## ZnInGaO$_4$ (R3m), substitutional scandium on the indium site, ordered structure, neutral charge state, defect concentration 1×10²⁰ cm⁻³
PBEsol (partly with r2SCAN force constants) + T-matrix and Boltzmann transport results
remark: the same calculation in r2SCAN missed its lab check; the real, disordered material conducts heat much less well
mean phonon-defect scattering rate at 0.5 THz (mass perturbation only): 0.0060 ns⁻¹
mean phonon-defect scattering rate at 1 THz (mass perturbation only): 0.090 ns⁻¹
mean phonon-defect scattering rate at 1.5 THz (mass perturbation only): 0.48 ns⁻¹
mean phonon-defect scattering rate at 2 THz (mass perturbation only): 1.0 ns⁻¹
mean phonon-defect scattering rate at 3 THz (mass perturbation only): 10 ns⁻¹
mean phonon-defect scattering rate at 4 THz (mass perturbation only): 20 ns⁻¹

## ferroelectric orthorhombic HfO$_2$, substitutional tantalum on the hafnium site, M$_{tot}$ = 0 μ_B at q = +1, M$_{tot}$ = 1 μ_B at q = 0
HISS results
remark: this method missed its lab check
ε(0/1+) − E$_v$: 5.17 eV
E$_c$ − ε(0/1+): 1.80 eV

## O_i defect in amorphous In-Zn oxide, cation ratio In:Zn = 1:1, site where it relaxes to a peroxide ion in the 0 charge state, with one O coordinated to In at 2.16 and 2.16 Å and the other to Zn at 2.01 Å and In at 2.23 Å
DD-PBE0 results
remark: a learned potential made the glass; not checked against measurements, and a related check on crystals missed; a single hole may be bound too weakly; one site in one model
E$_c$ − ε(1−/0): 0.15 eV
E$_c$ − ε(2−/1−): 1.43 eV
ε(1−/0) − E$_v$: 2.61 eV
ε(2−/1−) − E$_v$: 1.33 eV

## Sb-doped polar orthorhombic ZrO$_2$ (Pca2₁) with Sb on 12.5% of cation sites and charge-compensating vacancies on 3.12% of O sites, zero stress, single Zr$_{28}$Sb$_4$O$_{62}$ SQS, homogeneous polarization switching via Pbcm, O ions crossing the cation planes
DFT-LDA results
remark: not checked against measurements
activation barrier for ferroelectric switching: 148.4 meV per formula unit
energy of the switched state relative to the initial state, with the dopant sites unchanged: 24.4 meV per formula unit
ferroelectric polarization P$_s$ along c, half of the total reversal 2P_s: 74.1 μC cm⁻²

## the gas-phase dissociative ionization e⁻ + GaH(NMe2)2 → Ga(NMe2)2 + H⁺ + 2 e⁻
r2SCAN-D4//ωB97X-D3(BJ) results
remark: not checked against measurements
thermochemical threshold E$_{th}$(0 K): 16.94 eV

## gas-phase silyl group transfer between BBr$_3$ and SiH$_4$ producing BBr$_2$SiH$_3$ and HBr
ωB97M-V//ωB97X-D3(BJ) results
transmission coefficient κ (Eckart tunneling, highest TS, 100 °C): 1.4
transmission coefficient κ (Eckart tunneling, highest TS, 200 °C): 1.2
transmission coefficient κ (Eckart tunneling, highest TS, 300 °C): 1.1
transmission coefficient κ (Eckart tunneling, highest TS, 400 °C): 1.1

## gas-phase reaction WCl5 + SiH3NHSiH3 → W(N(SiH3)2)Cl4 + HCl, second reactant: a molecular model of an imide bridge; surface modeled: silicon nitride
PW6B95-D3(BJ)//ωB97X-D3(BJ) results
remark: not checked against measurements; strong spin-orbit coupling is left out
reaction enthalpy ΔH$_r$ (298 K): -20.1 kJ mol⁻¹

## the aqueous cleavage of the Si-Si bond of Si(OH)F2-SiH3 (a cluster model of silicon) by water, 3 further explicit waters, in pure water, associative path
ωB97M-V/SMD//B3LYP-D4 results
remark: this method missed its lab check
Gibbs free energy barrier at 25 °C (largest rise from the reactants or any preceding minimum): 93.3 kJ mol⁻¹
common logarithm of the transition-state theory (TST) rate per bond per second in pure water at 25 °C: -3.6

## tetragonal ZrO$_2$, interstitial potassium atom
r2SCAN with HSE06 band edges results
remark: a lower state may be missing; the carriers may be the host's own; such peaks were too low in GaN
emission peak energy for radiative hole capture in charge state 0: 4.41 eV

## rutile (TiO$_2$), interstitial hydrogen atom neighboring an interstitial hydrogen atom, charge +1, spin 1/2, about C1 symmetry, nucleus: H with 1 O at 0.98 Å and 1 Ti at 2.38 Å, part of the defect, 3.06 Å from the atom with the most spin
r2SCAN on HSE06 geometries results
remark: this charge is never the stable one
A$_{iso}$(¹H): 0.07 MHz
axial component b of the ¹H hyperfine tensor (with A∥ = a + 2b): 1.37 MHz
net unpaired spin inside the atomic Voronoi polyhedron: 0.000 electrons

## gas-phase reaction Ti(NMe2)2(OH)2 → Ti(NMe2)2(OH) + OH
PBE0-D3(BJ) results
remark: not checked against measurements
reaction enthalpy for bond cleavage at 298 K: 453.5 kJ mol⁻¹
ΔrS(298 K, 1 bar): 160 J/(mol K)

## amorphous SiO2 with 4.1 OH per nm², reaction Mo(MeCp)(CO)2(NO) → Mo(MeCp)(CO)(NO)* + CO (Mo(MeCp)(CO)2(NO) = dicarbonyl(methylcyclopentadienyl)(nitrosyl)molybdenum), 1.45 nm² cell
rev-vdW-DF2//r2SCAN+rVV10 results
remark: r2SCAN+rVV10 missed its lab check on barriers; a lower path may exist; one patch of a glass that a learned potential made; the slab has a lower form
activation barrier from the adsorbed state: 1.94 eV
energy of the transition state with respect to the separated reactants: 0.90 eV

## the gas-phase reaction SiMe3(Me-amd) → SiMe2(Me-amd) + Me, Me-amd: N,N'-dimethylacetamidinato
a collision-limit estimate on ωB97M-V//PBE0-D3(BJ) results
remark: not checked against measurements
log10 of the upper-bound first-order rate constant (s⁻¹) in the high-pressure limit at 200 °C: -20.6
log10 of the upper-bound first-order rate constant (s⁻¹) in the high-pressure limit at 300 °C: -13.7
log10 of the upper-bound first-order rate constant (s⁻¹) in the high-pressure limit at 400 °C: -8.9

## Mo in place of one Ir atom 4.6 Å below the stepped Ir(211) surface
BEEF-vdW on rescaled rev-vdW-DF2 geometries results
remark: the same calculation in rev-vdW-DF2 missed its lab check on pure metals
formation energy of substitutional Mo on the Ir site (referenced to the elemental solids): -1.06 eV

## biaxially strained (+3.0%) clean Si(001)-(2×1), reaction Ge2H6(g) → GeH3* + GeH3* (dissociative adsorption; the two halves go to facing atoms of two dimer rows) at whichever two nearby dimer atoms give the lowest path (bare Si and bare Si), periodic surface cell, 2.51 nm²
transition-state theory on r2SCAN+rVV10 results
remark: this method missed its lab check on barriers; the path was followed in a higher electronic state
lg(r/s⁻¹) per free surface site, gas → TS, 1 Torr, 400 °C: 2.0
lg(r/s⁻¹) per free surface site, gas → TS, 1 Torr, 600 °C: 2.0
lg(r/s⁻¹) per free surface site, gas → TS, 1 Torr, 800 °C: 2.0
lg(r/s⁻¹) per free surface site, gas → TS, 1 Torr, 1000 °C: 2.1
log10 of the rate coefficient in s⁻¹ for crossing the barrier out of the adsorbed state at 400 °C: 8.1
log10 of the rate coefficient in s⁻¹ for crossing the barrier out of the adsorbed state at 600 °C: 9.1

## MoF$_3$ adsorbed on the Mo(111) surface
rev-vdW-DF2 results
nearest-neighbour distance from adsorbate Mo to surface Mo: 2.47 Å
shortest F-Mo distance (adsorbate F, surface Mo): 2.05 Å
longest Mo-F bond length in the adsorbate: 2.18 Å

## individual Cr atom on a free-standing 1H-MoSe$_2$ membrane with a single-atom Mo vacancy
r2SCAN+rVV10 results
remark: this method missed its lab check
E$_b$ at the lowest-energy site, relative to the free atom (positive = bound): 8.89 eV
energy relative to bulk Cr at its deepest site: -5.14 eV
relative energy of the deepest site (zero: adatom on pristine sheet): -7.73 eV

## gas-phase ligand-exchange reaction MoO$_2$Cl$_2$ + SiH(CH$_3$)$_3$ → MoH(O)$_2$Cl + SiCl(CH$_3$)$_3$
ωB97X-D3(BJ) results
reaction entropy ΔS$_r$ (298 K, 1 bar): 7.5 J/(mol K)
zero-point energy correction to the reaction enthalpy: -2.1 kJ mol⁻¹

## rutile TiO2 with 1 Al for Ti and 1 Sb for Ti in 16 formula units, lowest arrangement found, stress-free, space group Fmm2, the ideal rutile cell's axes a ≤ b, single domain at 0 K and fixed strain
r2SCAN+rVV10 with PBEsol's Born charges and ε∞ results
remark: this method missed its lab check; the cell is polar, so this may be a frozen ferroelectric's response; undoped rutile TiO2 comes out much too soft
large-signal permittivity along c over ±1 MV/cm: 212
dielectric polarization induced by a c-axis bias of 1 MV/cm of the stiffer polarity: 17.99 μC cm⁻²
W$_{st}$ at 1 MV/cm (along c, stiffer sense): 8.09 J/cm³
induced polarization at 1 MV/cm in the softer direction along the c axis: 19.36 μC cm⁻²
U$_{stored}$ (E = 1 MV/cm, E ∥ c, softer polarity): 8.88 J/cm³

## tetragonal (P42/nmc) Hf0.5Zr0.5O2 with Al on 3.12% of the cation sites and F on 1.56% of the anion sites, stress-free, one quasi-random Zr16Hf15AlO63F cell
r2SCAN+rVV10 results
ECN of O: 3.2
average bond length of O: 2.128 Å
ECN of F: 1.2
average bond length of F: 1.913 Å

## clean RuAl(110) surface, surface Ru atom (bonded to 6 Al and 4 Ru, and to W and Cl of the adsorbate; 0.2 Å above the adsorbate-free surface's top heavy atom; one of 2 alike) beside reacted WCl6 (split into Cl4W (on Al and Ru) and 2 × Cl (on Al and Ru)), adsorbate coverage of 1.00 per nm²
r2SCAN on r2SCAN+rVV10 geometries results
remark: other products may be lower
ground-state Bader charge of Ru: -1.43 e
Bader charge on Ru in the core-hole state, including the charge of the hole: -1.36 e

## Ga-substituted wurtzite Al$_{0.83}$Sc$_{0.17}$N (50% cation-site substitution), fully relaxed, single Ga$_{24}$Al$_{16}$Sc$_8$N$_{48}$ SQS
HSE06 hybrid DFT results
v$_L$ along c at constant D: 8.36 km s⁻¹

## reaction 2 NH* → NH2* + N* on N/Ti-terminated TiN(100)
r2SCAN+rVV10//rev-vdW-DF2 results
remark: not checked against measurements
ΔE$_{rxn}$ (species adsorbed separately): 0.46 eV

## a-InGaO (In:Ga = 1:5), O atom (bonded to 3 Ga; 3.16 Å from the defect) at an O vacancy (charge 0; the missing O was bonded to 1 In and 3 Ga; nearest metals Ga at 1.3 Å, In at 2.2 Å, Ga at 2.4 Å, Ga at 3.0 Å and In at 3.5 Å)
r2SCAN meta-GGA results
remark: such values missed their lab check; a learned potential made the glass
electric quadrupole coupling constant C_Q of the O-17 nucleus: 6.67 MHz
electric field gradient asymmetry parameter: 0.53